With PBEsol, we obtain for Si: silicon with 1 C, 1 O and 1 H added, in charge state −1, structure 56c42f an energy from the start of -1.83 eV.